Calculated properties

- 4H-SiC in P63mc, Mo on Si's site, 4H polytype, charge -1, spin 3/2, on the quasi-cubic site of Si, about Cs symmetry, nucleus: Si with 4 C at 1.85 to 1.92 Å, 3.12 Å from the atom with the most spin: PBEsol on HSE06 geometries atomic spin population (Voronoi partitioning) 0.054 electrons